Calculated properties

Calculations on InAlP₂ (space group #115) (uniaxial [001] strain of -3%) with B3PW91 yield a theoretical smallest direct gap of 2.944 eV. Measurements on Al0.5In0.5P (alloy, F-43m) find a smallest direct gap of 2.61 eV (film, 6e+17 carriers per cm³, p-type cladding layer in laser structure, photoreflectance). With rev-vdW-DF2, we obtain for CdCl2-type NiCl₂ (space group #166) (under biaxial strain of +2% in the (0001) plane, other dimensions fixed) a theoretical band gap of 0.86 eV. In experiments on unstrained NiCl2 (R-3m), the band gap is 4.7 eV.